First-principles data

Calculations on a surface Zn atom (bonded to 3 O, and to N of the adsorbate; 0.1 Å below the adsorbate-free surface's top heavy atom; one of 2 alike) beside the adsorbed product of the step Sn(NMe2)4 → Sn(NMe2)3* + NMe2* on bare wurtzite ZnO(10-10) (coverage 0.75 per nm²) with PBEsol ΔSCF on r2SCAN+rVV10 geometries (remark: its lab check passed, but had no case like this; its calibration, in a metal, may not carry over; the product may have lower forms) yield a Zn 2p3/2 binding energy (referenced to the vacuum level of the adsorbate-free surface, calibrated to one measured line) of 1026.54 eV.